First-principles data

compound  space group  system  functional  remark  result
Al2BBiO6  C2, no. 5  -  PBEsol  doubtful  hole mass (harmonic mean over directions) 2.853 m_e
Be$_6$NiO$_8$  #225  -  PBEsol  -  hole mass (harmonic mean over directions) 1.201 m_e; shear modulus (Hill average) 136.1 GPa; Young's modulus (Hill average) 338.2 GPa; elastic constant C11 307.1 GPa; elastic constant C12 174.7 GPa; elastic constant C44 219.6 GPa
Fr$_2$NbSeBr$_5$  #107  -  TM  doubtful  hole mass (harmonic mean over directions) 2.078 m_e
Cr$_2$Se$_2$ClI  #25  -  MS-B86bl  -  hole mass (harmonic mean over directions) 0.516 m_e; largest spin moment on one atom 3.087 μB
RhTeCl  #12  free-standing 2D crystal, 3 monolayers  r²SCAN+rVV10  -  hole mass (harmonic mean over directions) 3.057 m_e
AgBaBiS3  P21/m, no. 11  -  PBEsol  doubtful  hole mass (harmonic mean over directions) 1.410 m_e
Ga6PSb3As2  C2  -  r2SCAN  -  hole mass (harmonic mean over directions) 0.078 m_e; energy of mixing from Ga6PAs5 and Ga6PSb5 in the C2 structure 33.26 meV/atom
TlIn$_3$Sc$_4$O$_8$  #6  -  r2SCAN  doubtful  hole mass (harmonic mean over directions) 0.980 m_e